Simulation summary

DFT-LDA run on 3-layer-thick MoS2 nanosheet in AbA/BcB/CaC registry, stacking notation starts at the bottom, capitals mark anions (remark: not checked against measurements; the LDA lacks long-range dispersion) finished: interlayer binding energy E_b per interface = 12.69 meV Å⁻²
DFT-LDA run on 5-layer stack of BN in Ab Ba Ac Ba Ab stacking, stacking notation starts at the bottom, capitals mark anions (remark: not checked against measurements; the LDA lacks long-range dispersion) finished: interlayer binding energy E_b per interface = 10.17 meV Å⁻²
r2SCAN+rVV10 run on 5-layer stack of WSe2 in AbA CaC AbA BcB CaC stacking, stacking notation starts at the bottom, capitals mark anions (remark: not checked against measurements) finished: interlayer binding energy E_b per interface = 21.88 meV Å⁻²
rev-vdW-DF2 run on α-In2Se3 homobilayer (both tetrahedrally coordinated sides at the outer surfaces) switching from AbBcA BaCcB to AbBcA CbAaC by interlayer sliding, biaxial strain of -2%, stacking sequence read from the bottom up, capital letters denote anions (remark: not checked against measurements; a layer's own planes slip at some shifts, so it may keep its form only by symmetry; sensitive to the choice of valence shells) finished: interlayer adhesion energy = 17.28 meV Å⁻², theoretical shear strength for interlayer slip = 338 MPa
DFT-LDA run on R-stacked bilayer WS2 sliding from the AbA BcB to the AbA CaC configuration, stacking notation starts at the bottom, capitals mark anions (remark: not checked against measurements; the LDA lacks long-range dispersion) finished: interlayer adhesion energy = 12.16 meV Å⁻²
DFT-LDA run on 6-layer stack of InSe in AbbA BccB AbbA BccB AbbA BccB stacking, stacking notation starts at the bottom, capitals mark anions (remark: not checked against measurements; the LDA lacks long-range dispersion) finished: interlayer binding energy E_b per interface = 10.18 meV Å⁻²